Calculated properties

compound; space group; method; result
MoZnAl2; I-4m2; r2SCAN; volume 14.5 Å³/atom
Sc4IrGe8; Pmm2; r2SCAN; "dNN(Ir–Ge) 2.37 angstrom; closest Ge–Ge contact distance 2.52 angstrom; dNN(Sc–Ge) 2.79 angstrom"